| Formula | Symmetry | Case | Functional | Remark | Result |
|---|---|---|---|---|---|
| Nb5Si3 | Fmmm | As substituting for Si (9-fold site), 1 in 12 | LDA | - | density of states within about 0.4 eV of the Fermi level 0.469 states/eV per atom |
| Ti<sub>2</sub>Pt<sub>3</sub>Pd<sub>3</sub> | P6<sub>3</sub>/mmc, hexagonal | neutral Ti antisite on the Pd site (Ti<sub>Pd</sub>), 48-atom supercell | vdW-DF2 | - | density of states within about 0.4 eV of the Fermi level 0.557 states/eV per atom |
| Ba<sub>2</sub>Pt<sub>8</sub>As | Cm, monoclinic | neutral As antisite on the Pt site (As<sub>Pt</sub>) (next to 1 As), 33-atom supercell | HSE06 | - | density of states within about 0.4 eV of the Fermi level 0.402 states/eV per atom |
| GeSi13C2 | Cm | - | GFN1-xTB (tight binding) | - | density of states within about 0.4 eV of the Fermi level 0.187 states/eV per atom |
| Ti5Ge3 | Fmmm | neutral H interstitial, 32-atom cell | vdW-DF-C09 | - | density of states within about 0.4 eV of the Fermi level 1.002 states/eV per atom |
| TiNbPdZn | P4mm, tetragonal | neutral Zn antisite on the Nb site (Zn<sub>Nb</sub>), 32-atom supercell | HSE06 | - | density of states within about 0.4 eV of the Fermi level 0.487 states/eV per atom |
| TaCu<sub>2</sub>Zn<sub>3</sub> | P4/mmm, tetragonal | neutral Zn antisite on the Ta site (Zn<sub>Ta</sub>), 24-atom supercell | r2SCAN | - | density of states within about 0.4 eV of the Fermi level 0.332 states/eV per atom |
| Ga<sub>3</sub>Al<sub>2</sub>N<sub>2</sub>SbP<sub>2</sub> | Cm, monoclinic | - | LDA | - | density of states within about 0.4 eV of the Fermi level 0.103 states/eV per atom |
| MgYAgCu | F-43m | neutral Mg vacancy, 32-atom cell | PBEsol | - | density of states within about 0.4 eV of the Fermi level 0.650 states/eV per atom |
| PdIn | C2/m, monoclinic | - | r²SCAN+rVV10 | - | density of states within about 0.4 eV of the Fermi level 0.347 states/eV per atom |
| Nb<sub>2</sub>W<sub>2</sub>S<sub>5</sub>Te<sub>3</sub> | Cm, monoclinic | P incorporated on the S sublattice (P<sub>S</sub>) (site 2 of 5), 1/10 substitution | LDA | doubtful: the cells may differ in a second way, such as a distortion that only some of them made, so their differences needn't come from the stated change | density of states within about 0.4 eV of the Fermi level 0.487 states/eV per atom |
| Y<sub>3</sub>Fe<sub>4</sub>Si<sub>4</sub> | I-43m, cubic | neutral Xe in an interstitial position (Xe<sub>i</sub>), 33-atom supercell | MS-PBEl | - | density of states within about 0.4 eV of the Fermi level 0.631 states/eV per atom |
| HfTi4C2N3 | R3m | Sn substituting for Ti (site 3 of 4), 1 in 16 | r²SCAN+SOC | - | density of states within about 0.4 eV of the Fermi level 0.325 states/eV per atom |
| L12 PdCu3 | Pm-3m | Au substituting for Cu, 16.7% Au | HSE06 | - | density of states within about 0.4 eV of the Fermi level 0.211 states/eV per atom |
| V5Se2S2 | C2/m | - | MS-PBEl | - | density of states within about 0.4 eV of the Fermi level 0.633 states/eV per atom |
| SnPtSe<sub>4</sub> | P-3m1, trigonal | neutral missing Sn atom (v<sub>Sn</sub>), 24-atom supercell | r²SCAN+rVV10 | - | density of states within about 0.4 eV of the Fermi level 0.260 states/eV per atom |
| HfNi<sub>2</sub>As<sub>2</sub> | P-3m1, trigonal | neutral missing Hf atom (v<sub>Hf</sub>), 30-atom supercell | AM05 | - | density of states within about 0.4 eV of the Fermi level 0.624 states/eV per atom |
| Zr<sub>3</sub>SnTe<sub>8</sub> | P6<sub>3</sub>mc, hexagonal | neutral Ar in an interstitial position (Ar<sub>i</sub>), 24-atom supercell | PBEsol | - | density of states within about 0.4 eV of the Fermi level 0.441 states/eV per atom |
| ordered ScP<sub>0.5</sub>As<sub>0.5</sub> | P4/mmm, tetragonal | - | HSE06 | - | density of states within about 0.4 eV of the Fermi level 0.075 states/eV per atom |
| ZnGa<sub>3</sub>Al<sub>12</sub> | P4/mmm, tetragonal | In incorporated on the Al sublattice (In<sub>Al</sub>) (site 3 of 5), 1/24 substitution | PBEsol | - | density of states within about 0.4 eV of the Fermi level 0.371 states/eV per atom |
| W<sub>4</sub>Mn<sub>3</sub>Cr<sub>5</sub>Ge<sub>2</sub>Si<sub>2</sub> | Fmm2, orthorhombic | - | LDA | - | density of states within about 0.4 eV of the Fermi level 1.039 states/eV per atom; spin polarisation near the Fermi level -10.33 %; largest spin moment on one atom 0.905 μB |
| Fe3Al | Fm-3m | Pt substituting for Fe (next to 4 Al and 4 Fe), 4.17% Pt | rVV10 | - | density of states within about 0.4 eV of the Fermi level 0.961 states/eV per atom; spin polarisation near the Fermi level -23.46 %; net spin moment of the cell 45.42 μB; largest spin moment on one atom 2.443 μB |
| Sr2NiSi3 | Pmm2 | neutral Si vacancy (next to 2 Ni and 1 Si), 24-atom cell | AM05 | - | density of states within about 0.4 eV of the Fermi level 0.436 states/eV per atom |
| BaMg<sub>8</sub>Al<sub>4</sub> | I4/mmm, tetragonal | Cd incorporated on the Mg sublattice (Cd<sub>Mg</sub>) (10-fold site), 1/32 substitution | r2SCAN | - | density of states within about 0.4 eV of the Fermi level 0.360 states/eV per atom |